First-principles data

According to r2SCAN+rVV10, a two-dimensional (2D) nanosheet of orthorhombic ordered GeSe0.5Te0.5 (space group Pmc21) (3 layers) has a mean distance to the nearest neighbour of 2.627 Å. According to GGA-PBEsol, the (110) surface of Mn8Si (space group I4/mmm) (5.2 Å film) (remark: doubtful) has a mean distance to the nearest neighbour of 2.397 Å, a distance between the film's outermost nuclei of 3.539 Å and a shortest distance between two atoms of 2.355 Å.